## Ba-substituted Pbca HfO₂ (antipolar orthorhombic), Ba/(all cations) = 3.12%, compensating O vacancy site fraction = 1.56%, clamped to the polar phase's (001) plane at -3% biaxial strain, in its own lowest orientation, one quasi-random Hf31BaO63 cell
r2SCAN+rVV10 results
mean qB(Ba): 1.53 e
mean qB(Hf): 2.72 e
mean qB(O): -1.36 e

## Ba-substituted Pbca ZrO₂ (antipolar orthorhombic), Ba/(all cations) = 3.12%, compensating O vacancy site fraction = 1.56%, clamped to the polar phase's (001) plane at 0% biaxial strain, in its own lowest orientation, one quasi-random Zr31BaO63 cell
r2SCAN+rVV10 results
mean qB(Ba): 1.54 e
mean qB(Zr): 2.69 e
mean qB(O): -1.34 e